## YAlCO (space group P63mc), neutral O vacancy, 32-atom cell, from the pure elements
r2SCAN+D3(BJ)-ATM results
ΔEf: 6.63 eV

## WMo3S7Se (space group Cm, monoclinic), neutral Se on the S site (site 7 of 7), 24-atom cell, from the pure elements
optB88-vdW results
remark: doubtful: it includes the strain energy of another functional's geometry
ΔEf: 0.78 eV

## Hf4VC5 (space group R-3m, rhombohedral), neutral C vacancy (site 1 of 3), 30-atom cell, from the pure elements
DFT (r2SCAN) results
ΔEf: 1.23 eV

## La2PdAs (space group Cmcm, orthorhombic), neutral Pd on the As site, 32-atom cell, from the pure elements
SOGGA results
remark: doubtful: it includes the strain energy of another functional's geometry
ΔEf: 2.46 eV

## Ti2RuB2 (space group P4/mbm, tetragonal), neutral Ru on the Ti site, 30-atom cell, from the pure elements
hybrid DFT (HSE06) results
remark: doubtful: it includes the strain energy of another functional's geometry
ΔEf: 2.63 eV

## W2Mo2P5As3 (space group Cm, monoclinic), neutral Mo on the W site (next to 3 As and 4 P), 36-atom cell, from the pure elements
hybrid DFT (HSE06) results
remark: doubtful: it includes the strain energy of another functional's geometry
ΔEf: -0.58 eV

## Mg4La2PtAg (space group Amm2, orthorhombic), neutral La vacancy (next to 3 Ag and 10 Mg), 32-atom cell, from the pure elements
PET-OMat-S (machine-learned potential) results
ΔEf: 1.74 eV

## CaLa2Zn (space group Immm), neutral Ca vacancy, 36-atom cell, from the pure elements
DFT (PBEsol) results
ΔEf: 1.55 eV

## CsRbMg2Bi2 (space group P4mm, tetragonal), neutral Bi vacancy (site 1 of 2), 24-atom cell, from the pure elements
DFT (PBEsol) results
remark: doubtful
ΔEf: 2.85 eV

## Hg3Zn3Se2Te4 (space group Cm, monoclinic), neutral Se vacancy (site 1 of 2), 36-atom cell, from the pure elements
hybrid DFT (HSE06) results
remark: doubtful: it includes the strain energy of another functional's geometry
ΔEf: 1.95 eV

## Na2MnSnSe4 (space group P-4), neutral Na vacancy (site 1 of 2), 32-atom cell, from the pure elements
DFT (r2SCAN) results
ΔEf: 2.84 eV

## TaNbW6 (space group P4/mmm, tetragonal), neutral W vacancy (site 1 of 3), 32-atom cell, from the pure elements
MACE-MPA-0 (machine-learned potential) results
ΔEf: 4.66 eV

## SnHfNb2S8 (space group P2/m, monoclinic), neutral Nb vacancy (site 1 of 2), 24-atom cell, from the pure elements
HSE06+D3(BJ) results
remark: doubtful: it includes the strain energy of another functional's geometry
ΔEf: 4.76 eV

## SrMg2WN4 (space group Pmn21, orthorhombic), neutral Mg vacancy, 32-atom cell, from the pure elements
r2SCAN+D3(BJ) results
ΔEf: 6.48 eV

## AlB3P3As (space group Pm), neutral B vacancy (next to 4 P), 32-atom cell, from the pure elements
DFT (r2SCAN) results
ΔEf: 2.64 eV

## Y3GaO (space group Pm-3m), neutral Y vacancy, 40-atom cell, from the pure elements
PET-OMAD-S (machine-learned potential) results
ΔEf: 1.16 eV